trigonal SnCd<sub>2</sub>Zn<sub>3</sub>Te<sub>6</sub> (No. 156) by mTASK -> m<sub>e</sub>* 0.90 m_0